Computed values

Formula & Space group & Method & net magnetization [Bohr magnetons per atom] \\
\hline
Bi2WO7 & Pca21, #29 & r2SCAN+rVV10 & 0.00 \\